Computed values

Within RPBE, Ru solute at the Σ13 (431)/[-111] symmetrical tilt grain boundary of bcc Mo (one solute atom per 1.01 nm²) (remark: only its sign in r2SCAN was checked against measurements) is found to have a change in ideal work of separation per segregant atom, Rice-Wang thermodynamic model, segregant at its most favourable site on either fracture surface (negative if embrittling) of -0.02 eV.

As incorporated on the Si sublattice at the CoSi$_2$/3C-SiC coincidence interface (both crystals (111)-oriented and Si-terminated) (one solute atom per 1.10 nm², matched at 9:13 surface cells, rotated by 13.9°, SiC strained by 1.5% and 1.5%) was studied in r2SCAN (remark: this method missed its lab check; an idealized interface, with no sites tried inside the SiC), where its change in ideal work of separation per segregant atom, Rice-Wang thermodynamic model, segregant on the CoSi$_2$ fracture surface (negative if embrittling) equals -0.79 eV and its areal change in work of separation caused by the solute (negative if embrittling), solute on the CoSi$_2$ fracture surface equals -0.11 J m⁻².

Within r2SCAN, Ti solute at the (10-11)[1-210] symmetrical tilt grain boundary in hcp Ru (one solute atom per 0.66 nm²) (remark: only its sign was checked against measurements) is found to have a change in ideal work of separation per segregant atom, Rice-Wang thermodynamic model, segregant at its most favourable site on either fracture surface (negative if embrittling) of -0.17 eV and a change in work of separation per unit area (solute at its most stable site on either fracture surface) of -0.04 J m⁻².

B at the Σ3 (112)[1-10] symmetric tilt grain boundary of bcc W (one solute atom per 0.74 nm²) was studied in PBEsol (remark: only its sign in r2SCAN was checked against measurements), where its Rice-Wang strengthening energy per solute atom (positive = strengthening, negative = embrittling), solute left at its as-cleaved site equals -0.70 eV.

Within PBEsol, zirconium at the coincidence-lattice interface of copper (111) with the tantalum-terminated (0001) face of WC-type TaN (one solute atom per 0.66 nm², matched at 4:3 surface cells, rotated by 30°, TaN strained by -0.6% and -0.6%) (remark: the same calculation in r2SCAN missed its lab check; an idealized interface, with no sites tried inside the TaN; the conductor would break within itself first) is found to have a change in ideal work of separation per segregant atom, Rice-Wang thermodynamic model, segregant on the Cu fracture surface (negative if embrittling) of -0.12 eV.

Within RPBE, Cu at the Rh(111)/TiN(111) coincidence interface with N-terminated TiN (one solute atom per 1.00 nm², matched at 16:13 surface cells, rotated by 13.9°, TiN strained by -0.4% and -0.4%) (remark: the same calculation in r2SCAN missed its lab check; an idealized interface, with no sites tried inside the TiN) is found to have a change in ideal work of separation per segregant atom, Rice-Wang thermodynamic model, segregant on the Rh fracture surface (negative if embrittling) of 0.06 eV.

Cu at the Ru/Ti coincidence interface (Ru(0001) ∥ Ti(0001)) (one solute atom per 1.01 nm², matched at 16:13 surface cells, rotated by 13.9°, Ti strained by 2.2% and 2.2%) was studied in RPBE (remark: the same calculation in r2SCAN missed its lab check; an idealized interface, with no sites tried inside the Ti; the conductor would break within itself first), where its change in ideal work of separation per segregant atom, Rice-Wang thermodynamic model, segregant on the Ti fracture surface (negative if embrittling) equals -0.37 eV.

S replacing Si at the (101) twin boundary in NiSi with the MnP structure (one solute atom per 1.01 nm²) was studied in r2SCAN (remark: not checked against measurements; the fracture surfaces are metastable), where its change in ideal work of separation per segregant atom, Rice-Wang thermodynamic model, segregant at its most favourable site on either fracture surface (negative if embrittling) equals -2.32 eV, its change in work of separation per unit area (solute at its most stable site on either fracture surface) equals -0.37 J m⁻² and its surface segregation energy from a substitutional site in bulk NiSi, solute at its most stable site on either fracture surface (negative if bound) equals -2.64 eV.